Calculated properties

Task: estimate the r2SCAN+U+rVV10 result for Fe3SI4 (P1).
Answer: B0 12 GPa

Q: What does r²SCAN give for Hg2Ti4N3 (R-3m)?
A: The B0 is 171 GPa.